First-principles data

InGaZnO4 quenched into the amorphous state at 3 K ps⁻¹, Ga atom (with a share of the trapped electrons; neighbours O at 1.82, 1.91 and 1.92 Å; nearest metal Zn at 2.34 Å; 4.51 Å from the defect) at interstitial H (charge -1; as a hydroxyl; nearest metals Ga at 2.4 Å, Zn at 2.5 Å, Ga at 2.5 Å, Zn at 2.7 Å and Zn at 2.8 Å)
functional: LAK ΔSCF on r2SCAN geometries
remark: not checked against measurements; a learned potential made the glass; it may ionize in a larger cell; metals trap two of the electrons, and in HSE06 such forms are almost never as stable as charge +1; includes a lasting rearrangement of the glass; without the cell's charged background, about 0.2 eV higher per unit of positive charge
gallium 2p core-level binding energy minus its mean value in the film without defects: -1.20 eV